Q: What does DFT-r2SCAN give for Ag3 Au5 Sn8 [C2/m]?
A: The atomic volume is 23 Å^3/atom.